Simulation summary

Within r²SCAN, Cu2Na3SbO6 (space group C2/m) is found to have a ρ_calc of 5.09 g/cc and a cohesive energy of the solid of 4.01 eV atom⁻¹.

Within r²SCAN, ZnRh8 (space group I4/mmm) is found to have a ρ_calc of 11.88 g/cc, a decomposition energy (negative if stable) of 57 meV/atom, a cohesive energy of the solid of 5.02 eV atom⁻¹ and a DOS at E_F of 1.21 per eV per atom.